Computed values

triclinic Bi2Sb4Se2Te7 in #1, Hf-on-Bi substitution (Hf_Bi) (next to 2 Se and 4 Te), 1/4 substitution by DFT-PBEsol -> unit-cell edge length a 4.268 angstrom, b 10.23 angstrom, lattice parameter c 11.17 angstrom, average bond length at the dopant site (6 nearest neighbors) 2.833 angstrom, relative change in mean atomic volume -0.667 %
monoclinic Hf2Pt5NiSi8 in #6 by DFT (r2SCAN) -> unit-cell edge length a 5.599 angstrom, b 7.219 angstrom, lattice parameter c 6.250 angstrom, mass density 10.62 g cm⁻³, average nearest-neighbor distance 2.450 angstrom, β (conventional cell) 90.33 deg
tetragonal MnO2 (manganese dioxide) in #102 by DFT (r2SCAN) -> unit-cell edge length a 4.391 angstrom, lattice parameter c 2.863 angstrom
tetragonal Co2B (dicobalt boride) in #140 by DFT-PBEsol -> unit-cell edge length a 4.901 angstrom, lattice parameter c 4.174 angstrom, mass density 8.523 g cm⁻³, average nearest-neighbor distance 2.098 angstrom, minimum interatomic distance 2.087 angstrom [experiment: a = 5.016, c = 4.22 Å (CuAl2 type, X-ray powder diffraction), density = 8100 kg/m³]
tetragonal BaHfO2S in #99 by DFT-PBEsol -> unit-cell edge length a 4.014 angstrom, lattice parameter c 5.964 angstrom
tetragonal GaAl6BP8 in #111 by DFT-PBE -> unit-cell edge length a 5.389 angstrom, lattice parameter c 10.78 angstrom
orthorhombic SnSi7 in #35 by DFT-PBEsol -> unit-cell edge length a 3.927 angstrom, b 9.507 angstrom, lattice parameter c 9.779 angstrom
cubic perovskite potassium manganese fluoride in #221 by DFT-PBEsol -> unit-cell edge length a 4.165 angstrom [experiment: a = 4.19 Å (perovskite, cubic or pseudocubic perovskite cell)]
rhombohedral GaAl4PAs4 in #160, Se-on-As substitution (Se_As) (site 2 of 4), 1/16 substitution by DFT-PBE -> unit-cell edge length a 4.032 angstrom, lattice parameter c 49.09 angstrom, average bond length at the dopant site (4 nearest neighbors) 2.580 angstrom, relative change in mean atomic volume 0.246 %
tetragonal Si2CGe in #115, As-on-Ge substitution (As_Ge), 1/8 substitution by DFT-PBEsol -> unit-cell edge length a 3.447 angstrom, lattice parameter c 5.034 angstrom, average bond length at the dopant site (4 nearest neighbors) 2.337 angstrom, relative change in mean atomic volume 0.231 %
trigonal In2Ga2S3Se in #156, at a (0001) biaxial strain of +1.5% by PBE+D3(BJ) -> unit-cell edge length a 3.821 angstrom, lattice parameter c 15.84 angstrom
TaNb4N5 in P-6m2, Mo substituting for Ta, 1 in 4 by DFT (r2SCAN) -> unit-cell edge length a 2.946 angstrom, lattice parameter c 14.37 angstrom, average bond length at the dopant site (6 nearest neighbors) 2.210 angstrom, relative change in mean atomic volume -0.359 %
rhombohedral TiNbC2 in #166 by DFT-PBEsol -> unit-cell edge length a 3.097 angstrom, lattice parameter c 15.12 angstrom
cubic TiTaNi4 in #216, Zr-on-Ti substitution (Zr_Ti), 1/4 substitution by DFT-PBE -> unit-cell edge length a 6.774 angstrom, average bond length at the dopant site (16 nearest neighbors) 2.875 angstrom, relative change in mean atomic volume 1.604 %
trigonal LaY3O6 in #156, Lu-on-Y substitution (Lu_Y) (site 1 of 3), 1/12 substitution by DFT (r2SCAN) -> unit-cell edge length a 3.725 angstrom, lattice parameter c 11.82 angstrom, average bond length at the dopant site (4 nearest neighbors) 2.178 angstrom, relative change in mean atomic volume -0.354 %
hexagonal InAlO3 in #194 by DFT-PBEsol -> unit-cell edge length a 3.256 angstrom, lattice parameter c 11.91 angstrom, mass density 5.767 g cm⁻³, average nearest-neighbor distance 1.940 angstrom, minimum interatomic distance 1.880 angstrom
rhombohedral Al2NP in #160, S-on-P substitution (S_P), 25% S doping by PBE+D3(BJ) -> unit-cell edge length a 3.415 angstrom, lattice parameter c 17.41 angstrom, average bond length at the dopant site (4 nearest neighbors) 2.311 angstrom, relative change in mean atomic volume -1.328 %
trigonal Ga2AlBi3 in #156 by DFT-PBEsol -> unit-cell edge length a 4.488 angstrom, lattice parameter c 10.96 angstrom
GaSn in I-4m2 by DFT-PBE -> unit-cell edge length a 5.537 angstrom, lattice parameter c 3.129 angstrom
hexagonal Ti5Ge3 in #193 by DFT-PBEsol -> unit-cell edge length a 7.496 angstrom, lattice parameter c 5.149 angstrom [experiment: a = 7.563, c = 5.228 Å (D8_8)]
trigonal Mo2SSeTe2 in #156, Sb-on-Te substitution (Sb_Te) (site 2 of 2), 25% Sb doping by PBE+D3(BJ) -> unit-cell edge length a 3.304 angstrom, lattice parameter c 13.25 angstrom, average bond length at the dopant site (3 nearest neighbors) 2.843 angstrom, relative change in mean atomic volume -0.968 %
cubic BaSrMgTeO6 in #216 by DFT-PBEsol -> unit-cell edge length a 8.015 angstrom
trigonal Ga2NP in #156, S-on-P substitution (S_P), 1/9 substitution by DFT-PBEsol -> unit-cell edge length a 3.513 angstrom, lattice parameter c 5.838 angstrom, average bond length at the dopant site (4 nearest neighbors) 2.346 angstrom, relative change in mean atomic volume 0.540 %
tetragonal Pd5CdSe in #123, Mg-on-Cd substitution (Mg_Cd), 1/4 substitution by DFT-PBE -> unit-cell edge length a 4.057 angstrom, lattice parameter c 7.115 angstrom, average bond length at the dopant site (12 nearest neighbors) 2.841 angstrom, relative change in mean atomic volume -0.654 %